detailed balance with unit sticking on optB88-vdW//rev-vdW-DF2 run on Al(Me-amd)(CH3)2 adsorbed on Al-terminated θ-CuAl2(001), Me-amd: N,N'-dimethylacetamidinate (remark: the same calculation in rev-vdW-DF2 missed its lab check on binding energies; some starts fell apart, so it may be short-lived) finished: base-10 logarithm of the desorption rate constant in s⁻¹ at 200 °C = 1.7, base-10 logarithm of the desorption rate constant in s⁻¹ at 300 °C = 5.2, base-10 logarithm of the desorption rate constant in s⁻¹ at 400 °C = 7.6
detailed balance with unit sticking on rev-vdW-DF2 run on Si(CH3)3(OC(CF3)(CHC(CF3)(O))) on Ru(0001) (remark: this method missed its lab check on binding energies) finished: base-10 logarithm of the desorption rate constant in s⁻¹ at 200 °C = -9.1, base-10 logarithm of the desorption rate constant in s⁻¹ at 300 °C = -3.9, base-10 logarithm of the desorption rate constant in s⁻¹ at 400 °C = -0.3
detailed balance with unit sticking on r²SCAN+rVV10//rev-vdW-DF2 run on cyclo[CH(SiH3)CHCHCHCH]* on Si-terminated C54-TiSi2(111) (remark: the same calculation in rev-vdW-DF2 missed its lab check on binding energies; some starts fell apart, so it may be short-lived) finished: base-10 logarithm of the desorption rate constant in s⁻¹ at 200 °C = 10.3, base-10 logarithm of the desorption rate constant in s⁻¹ at 300 °C = 11.4, base-10 logarithm of the desorption rate constant in s⁻¹ at 400 °C = 12.2
detailed balance with unit sticking on rev-vdW-DF2 run on cyclo[CH2CH2CH2CH2CH2CH2] adsorbate on the Ru/Si-terminated (110) facet of RuSi (CsCl type) (remark: this method missed its lab check on binding energies) finished: base-10 logarithm of the desorption rate constant in s⁻¹ at 200 °C = 9.8, base-10 logarithm of the desorption rate constant in s⁻¹ at 300 °C = 10.8, base-10 logarithm of the desorption rate constant in s⁻¹ at 400 °C = 11.4